Simulation summary

A Zn atom (bonded to 4 O at 1.94 to 2.00 Å) (the 3rd highest in coupling of 3 such) in amorphous Ga-Zn oxide (Ga:Zn = 1:5) (defect-free, quenched sample 7) was studied in LAK on r2SCAN geometries (remark: such values missed their lab check; a learned potential made the glass), where its ⁶⁷Zn C_Q equals -11.4 MHz.

Within ωB97M-V/SMD//B3LYP-D4 with no outer waters, aqueous [VF5(OH)]²⁻ (octahedral, doublet) is found to have a V IAO atomic charge of 1.69 e, a ⟨q_IAO⟩ of the F ligands of -0.64 e, an IAO charge on the hydroxide ligand of -0.51 e, a partial charge on the most positive H atom from intrinsic atomic orbital analysis of 0.379 e and a V spin population of 0.97.

Within r2SCAN+rVV10, one Ar atom in glassy SiO_x at x = 1.5 (Si44O66 structural model) (deepest energy well in a single cell, centered 3.26 Å from the closest atom of the undisturbed matrix, with a closest contact of 3.27 Å between Ar and O) (remark: not checked against measurements; the glass is a bond-switching model) is found to have an E_sol (vs. free gas, < 0 if bound) of -0.24 eV and a change in zero-point energy on dissolution of 0.01 eV.

Within rev-vdW-DF2, the transition state for diffusion of C into the W(100) surface (1.2 C atoms/nm², between its most stable site on the surface and that up to 2.15 Å deep) is found to have a wavenumber ν̃ of the lower of two localised C modes across the path in a static lattice of 270 1/cm and a higher frequency of the two C modes orthogonal to the reaction coordinate in a rigid host of 796 1/cm.